First-principles data

At the TASK level, the (11-20) surface of KLaS2 in R-3m (10.6 Å film) shows a conduction band minimum below the vacuum level of 0.90 eV.
According to LDA, a Cs2AgGaCl6(110) slab in Fm-3m (10.8 Å film) has a conduction band minimum below the vacuum level of 5.14 eV.
At the r2SCAN level, the (100) surface of Ba2ThS6 in P42/nmc (5.5 Å film) shows a conduction band minimum below the vacuum level of 2.56 eV.
At the LDA level, the (001) surface of BaSO4 in Pnma (3.6 Å film) shows a conduction band minimum below the vacuum level of 1.54 eV.
According to HSE06, a Tl4InBr5(110) slab in I4/m (22.0 Å film) has a conduction band minimum below the vacuum level of 2.68 eV.
At the HSE06+D3 level, a sheet of Ge2PtSe2Te2 in C2/m (2 layers) shows a conduction band minimum below the vacuum level of 4.73 eV.
In experiments on HfO2 (phase not stated), the electron affinity is 2.5 eV. According to PBEsol, a monoclinic hafnia(110) slab (10.8 Å film) has a conduction band minimum below the vacuum level of 2.00 eV.
According to WC, a Pb3S2Se(010) slab in P2_1/m (8.4 Å film) has a conduction band minimum below the vacuum level of 3.28 eV.